Simulation summary

When Co substituting for Al at the coincidence interface of Al-terminated θ-CuAl2(001) with Ti(0001) (most stable site, one solute atom per 1.08 nm², matched at 3:15 surface cells, rotated by 15°, Ti strained by 0.1% and -3.6%) is calculated with DFT-r2SCAN (remark: an idealized interface, with no sites tried inside the Ti; the partner has distorted; the host has moments that may be an artifact; the interface was relaxed in a higher electronic state), the shortest Co-Ti distance from the solute is 2.32 Å, the shortest Co-Al distance from the solute is 2.38 Å, the shortest Co-Cu distance from the solute is 2.62 Å, the Bader charge of the Co solute is -2.21 e, the Hirshfeld magnetic moment of the Co solute is 0.27 μB and the Voronoi volume of the Co solute is 13.3 Å³.